Simulation summary

PW6B95-D3(BJ)//ωB97X-D3(BJ) run on gas-phase protolysis Ni(dmap)2 + CH3OH → Ni(CH3O)(dmap) + Hdmap, Hdmap: 1-dimethylamino-2-propanol, dmap: 1-dimethylamino-2-propoxide (remark: the same calculation in ωB97M-V missed its lab check on transition metals' reaction enthalpies) finished: ΔH_rxn at 298 K = 85.1 kJ mol⁻¹
PBEsol on r2SCAN+rVV10 geometries run on a free-standing (110) film of 6 cation layers cut from rutile (P42/mnm) TiO2, 2×1 cell, bare, doped with 1 Zr for Ti per 38 Å² cell, dopants in the outermost cation layer (remark: not checked against measurements) finished: solution energy (taking up monoclinic ZrO2 and giving off rutile TiO2) = 0.703 eV per Zr, Δ(E_vac,near − E_vac,far) on doping (faces near to and far from the dopants) = -0.32 eV
DFT-PBEsol run on OH-terminated α-cristobalite SiO2(101) with 4.9 single Si-OH groups per nm², band of the umbrella of CH3 bonded to Si (3 modes per cell) at the reacting site before the step O-SiMe3* + Al2Me6 → O-Al2Me5* + SiMe4 (earlier: SiMe3(NMe2) binds at O-H and loses NMe2 as HNMe2), cell covering 1.6 square nanometres (remark: not checked against measurements; rough, from few k-points) finished: per-cell infrared absorption intensity summed over x and y in the surface plane = 99 km/mol
DFT-r2SCAN run on amorphous In-Zn oxide (In:Zn = 1:1), O atom (bonded to 1 In and 3 Zn; 2.84 Å from the defect) at interstitial H (charge -1; as a hydroxyl; nearest metals Zn at 2.5 Å, Zn at 2.6 Å, Zn at 2.7 Å, In at 2.9 Å and Zn at 3.2 Å) (remark: not checked against measurements; a learned potential made the glass; it may ionize in a larger cell; metals trap two of the electrons, and in HSE06 such forms are almost never as stable as charge +1; without the cell's charged background, about 0.2 eV higher per unit of positive charge; with the core hole its sign may differ) finished: O 1s XPS binding energy shift (initial-state approximation) referenced to the mean of all O sites in the defect-free film = -0.02 eV, O 1s binding energy shift in the initial-state approximation, relative to the same atom without the defect = -0.28 eV
transition-state theory with Eckart tunneling on ωB97M-V//ωB97X-D3(BJ) run on the gas-phase protolysis NbCl4F + HF → NbCl3F2 + HCl (remark: this method missed its lab check on rates) finished: high-pressure-limit log₁₀(reaction efficiency per collision) at 100 °C = -3.9, high-pressure-limit log₁₀(reaction efficiency per collision) at 200 °C = -3.9, high-pressure-limit log₁₀(reaction efficiency per collision) at 300 °C = -3.8, high-pressure-limit log₁₀(reaction efficiency per collision) at 400 °C = -3.8
r2SCAN+rVV10 on r2SCAN geometries run on initially bare monoclinic HfO2(-111), after adding 5.3 HF per nm², one impact of a neutral 25 eV Ar atom, incident along the normal, on a line that passes 1.68 Å from H 0.8 Å below the top and 1.51 Å from O 1.7 Å below the top, slab at 0 K, at the moment of the greatest force on the projectile (remark: not checked against measurements; one trajectory, not a mean) finished: potential energy referenced to the undisturbed surface and a distant projectile = 19.23 eV
BEEF-vdW on rescaled rev-vdW-DF2 geometries run on outward diffusion of S at the Si/Ti-terminated C54-TiSi2(131) surface, axes a < b < c, 1.4 S atoms/nm², from its most stable site 2.15 to 4.3 Å deep to that on the surface (remark: not checked against measurements; a host atom moved far off its site; metastable, as a structure with a displaced host atom lies over 1 eV lower; a lower minimum on the inner side makes the barrier from there higher; the saddle leads to a state with a displaced host atom; not the effective barrier, as the route passes a lower minimum that would trap the atom) finished: ETS − EIS without zero-point energy = 0.23 eV
r2SCAN+rVV10 run on hydroxylated anatase TiO2(001), with 4.7 terminal OH per nm², reaction OH* + HCOOH → O2CH* + H2O (surface group's replacement), 1.28 nm² cell (remark: not checked against measurements; a higher saddle may lie on the way; the saddle covers only a later part of the step) finished: activation energy from the adsorbed state = 0.21 eV, transition state energy with respect to the isolated reactants = -0.68 eV, overall barrier height, largest energy difference between any state and a later, higher one, counting desorption = 0.86 eV
DFT-r2SCAN run on amorphous oxide of In and Ga in the atomic ratio 2:1, H atom (of a hydroxyl; nearest O at 1.020 and 1.54 Å; its O has In at 2.17 Å (which has 6 O), In at 2.20 Å (6 O), In at 2.44 Å (6 O)) at interstitial H (charge +1; as a hydroxyl; nearest metals In at 2.5 Å, In at 2.6 Å, In at 2.8 Å, Ga at 2.8 Å and In at 3.1 Å) (remark: such values missed their lab check, which had only other elements; a learned potential made the glass) finished: C_Q(²H) = 0.151 MHz, quadrupolar asymmetry parameter ηQ = 0.08
DFT-r2SCAN run on Ti atom migration along the coincidence-matched Rh(111)/TiN(111) heterointerface with N-terminated TiN, 16:13 surface unit cells, twist angle 13.9°, in-plane strain in TiN of -0.4% and -0.4% (remark: this method missed its lab check; an idealized interface) finished: Q ∥ [-101] (incl. any defect formation) = 2.37 eV, Q ∥ [1-21] (incl. any defect formation) = 2.37 eV, activation energy in the easiest direction minus the bulk value = -1.35 eV, minimum Qgb plus segregation energy, relative to lattice diffusion = -2.59 eV
DFT-r2SCAN run on amorphous indium gallium zinc oxide with an atomic ratio of In:Ga:Zn = 1:4:1, O atom (bonded to 1 In and 3 Ga; to 1 In and 2 Ga without the defect; 2.90 Å from the defect) at an O vacancy holding one H (charge -1; as H on metal; the missing O was bonded to 2 Ga; nearest metals Ga at 1.9 Å, Ga at 2.3 Å, Zn at 2.6 Å, Ga at 2.9 Å and Zn at 3.0 Å) (remark: not checked against measurements; a learned potential made the glass; metals trap two of the electrons, and in HSE06 such forms are almost never as stable as charge +1; without the cell's charged background, about 0.2 eV higher per unit of positive charge; with the core hole its sign may differ) finished: O 1s XPS binding energy shift (initial-state approximation) referenced to the mean of all O sites in the defect-free film = 0.09 eV, O 1s binding energy shift in the initial-state approximation, relative to the same atom without the defect = 0.03 eV
rev-vdW-DF2 run on the reaction Ru(C6H6)(tmm)* → Ru(cyclo[CCHCHCHCHCH])(tmm)* + H* on Ru(0001) precovered with 7.5 CO per nm², 1.59 nm² cell, tmm: trimethylenemethane (remark: this method missed its lab check on clean surfaces' barriers; any barrier to entering the layer is left out) finished: transition-state energy relative to the gas-phase reactant = -1.00 eV